| crystal | system | functional | remark | result |
|---|---|---|---|---|
| theta-TaN(0001) terminated by Ta | ordered monolayer of the carboxylic acid C7H6O2 (R-COOH → RCOO* + ½ H2, R = phenyl), 3.84 molecules per nm², 2 per cell | optB88-vdW on rev-vdW-DF2 geometries | this kind of calculation missed its lab check; such changes were mostly too negative; noisy by about 0.05 eV; a carboxylate has bent over, and binds through its carbon too; a ring has leant over, and binds through its carbons | ΔΦ -1.67 eV |
| adsorbate-free Ag(111) surface | ordered monolayer of the alkyne C20H38 (R-C≡CH → RCC* + ½ H2, R = octadecyl), 3.97 molecules per nm², 2 per cell | optB88-vdW on rev-vdW-DF2 geometries | this kind of calculation missed its lab check; such changes were mostly too negative; noisy by about 0.05 eV | ΔΦ -1.32 eV |
| (0001)-oriented alpha-quartz SiO2 substrate with 9.7 geminal surface hydroxyls per nm² | ordered monolayer of the aminosilane C15H36N2Si (O-H* + R-SiMe2(NMe2) → O-SiMe2R* + HNMe2, R = 11-aminoundecyl), 2.44 molecules per nm², 2 per cell | optB88-vdW on rev-vdW-DF2 geometries | this kind of calculation missed its lab check; such changes were mostly too negative | work function shift ΔΦ on coating (vacuum-level step, excluding band bending) -0.62 eV |
| adsorbate-free Ni(111) surface | ordered monolayer of the thiol C12H23F3S (R-SH → RS* + ½ H2, R = 12,12,12-trifluorododecyl), 3.21 molecules per nm², 1 per cell | optB88-vdW on rev-vdW-DF2 geometries | this kind of calculation missed its lab check; such changes were mostly too negative; noisy by about 0.05 eV | ΔΦ -0.97 eV |
| hydroxylated α-Al2O3(0001), with 15.3 bridging OH per nm² | ordered monolayer of the aminosilane C15H36N2Si (O-H* + R-SiMe2(NMe2) → O-SiMe2R* + HNMe2, R = 11-aminoundecyl), 3.41 molecules per nm², 2 per cell | BEEF-vdW on rev-vdW-DF2 geometries | this kind of calculation missed its lab check; such changes were mostly too negative | work function shift ΔΦ on coating (vacuum-level step, excluding band bending) 0.65 eV |
| rutile SnO2, clean (110) surface | ordered monolayer of the carboxylic acid C3H6O2 (R-COOH → RCOO* + H*, R = ethyl, H* on a surface anion), 2.33 molecules per nm², 1 per cell | optB88-vdW on rev-vdW-DF2 geometries | this kind of calculation missed its lab check; sensitive to the slab's thickness; such changes were mostly too negative | work function shift ΔΦ on coating (vacuum-level step, excluding band bending) -2.16 eV |
| adsorbate-free Al(111) surface | ordered monolayer of the alkyne C6H10 (R-C≡CH → RCC* + ½ H2, R = butyl), 4.84 molecules per nm², 1 per cell | optB88-vdW on rev-vdW-DF2 geometries | this kind of calculation missed its lab check; such changes were mostly too negative; noisy by about 0.05 eV; a thicker slab binds a little more weakly | ΔΦ -1.35 eV |
| bare Cu(110) | ordered monolayer of the amine C6H7N (R-NH2 → RNH2*, R = phenyl), 3.19 molecules per nm², 2 per cell | rev-vdW-DF2 | this kind of calculation missed its lab check; such changes were mostly too negative; a thicker slab binds a little more weakly | ΔΦ -1.53 eV |
| pristine RuO2(110) | ordered monolayer of the sulfonic acid C4H10O3S (R-SO3H → RSO3* + H*, R = butyl, H* on a surface anion), 5.1 molecules per nm², 2 per cell | optB88-vdW on rev-vdW-DF2 geometries | this kind of calculation missed its lab check; r2SCAN+rVV10's magnetism here may be an artefact; such changes were mostly too negative; noisy by about 0.05 eV; not every molecule is bonded to the surface; without spin, though the layer may be magnetic | ΔΦ 0.36 eV |
| pristine MgO(100) | ordered monolayer of the phosphonic acid C12H27O3P (R-PO(OH)2 → RPO3H* + H*, R = dodecyl, H* on a surface anion), 4.55 molecules per nm², 2 per cell | BEEF-vdW on rev-vdW-DF2 geometries | this kind of calculation missed its lab check; such changes were mostly too negative; protons moved, so the layer isn't quite the equation's product; the molecules pull a cation off the surface, and may etch it | work function shift ΔΦ on coating (vacuum-level step, excluding band bending) 0.18 eV |
| adsorbate-free Co(0001) surface | ordered monolayer of the amine C10H6F17N (R-NH2 → RNH2*, R = 1H,1H,2H,2H-perfluorodecyl), 3.81 molecules per nm², 2 per cell | optB88-vdW on rev-vdW-DF2 geometries | this kind of calculation missed its lab check; such changes were mostly too negative; noisy by about 0.05 eV | ΔΦ -1.56 eV |
| clean h-La2O3(0001) surface | ordered monolayer of the carboxylic acid C5H10O2 (R-COOH → RCOO* + H*, R = butyl, H* on a surface anion), 3.74 molecules per nm², 2 per cell | rev-vdW-DF2 | this kind of calculation missed its lab check; such changes were mostly too negative; includes a rearrangement of the surface | work function shift ΔΦ on coating (vacuum-level step, excluding band bending) -0.94 eV |
| bare monoclinic ZrO2(001) | ordered monolayer of the thiol C10H5F17S (R-SH → RS* + H*, R = 1H,1H,2H,2H-perfluorodecyl, H* on a surface anion), 2.48 molecules per nm², 2 per cell | r2SCAN+rVV10 on rev-vdW-DF2 geometries | this kind of calculation missed its lab check; such changes were mostly too negative; the surface may rebuild to a lower form; includes a rearrangement of the surface | work function shift ΔΦ on coating (vacuum-level step, excluding band bending) 0.41 eV |
| bare tetragonal SrTiO3(001), TiO2-ended | ordered monolayer of the carboxylic acid C5H10O2 (R-COOH → RCOO* + H*, R = butyl, H* on a surface anion), 3.3 molecules per nm², 1 per cell | BEEF-vdW on rev-vdW-DF2 geometries | this kind of calculation missed its lab check; such changes were mostly too negative | work function shift ΔΦ on coating (vacuum-level step, excluding band bending) -0.72 eV |
| bare NiAl(110) | ordered monolayer of the thiol C11H22S (R-SH → RS* + ½ H2, R = undec-10-enyl), 3.46 molecules per nm², 2 per cell | r2SCAN+rVV10 on rev-vdW-DF2 geometries | this kind of calculation missed its lab check; such changes were mostly too negative | ΔΦ -0.84 eV |
| adsorbate-free Pt(111) surface | ordered monolayer of the carboxylic acid C12H24O2 (R-COOH → RCOO* + ½ H2, R = undecyl), 4.28 molecules per nm², 2 per cell | BEEF-vdW on rev-vdW-DF2 geometries | this kind of calculation missed its lab check; such changes were mostly too negative | ΔΦ -1.82 eV |